First-principles data

GGA-PBEsol gives Al₃Sc (L12, Cu3Au structure type), Σ5 (210)[001] symmetric tilt GB, Sc on Al site (one antisite atom per 1.12 nm²) (remark: not checked against measurements) a minimum segregation energy over all sites, relative to a substitutional site in bulk Al₃Sc (negative if bound) of -0.55 eV.
HISS predicts that a Si dangling bond (backed by three O) near the interface of nitrided SiO2 on Si(110) (6.1 Å into the amorphous SiO2 from interface 1) (remark: one site in one model; the same calculation in HSE06 missed its lab check) has an effective U for charge state 0 of 1.92 eV.
GGA-PBEsol gives In₃Ni₂ (P3̄m1, trigonal) (r2SCAN structure) an average carrier speed at the Fermi level of 7.59 ×10⁵ m/s.
transition-state theory on HSE06-D3(BJ)//r2SCAN+rVV10 predicts that tetraisopropoxohafnium adsorbed on β-Si₃N₄(0001) with 6.0 OH/nm² and 6.0 NH/nm² (1.50 nm² cell, gas at 10 Pa) (remark: not checked against measurements; the slab has a lower form) has a log10(equilibrium coverage) of the molecularly adsorbed species at 250 °C, as a fraction of sites and with reactions neglected of -2.4.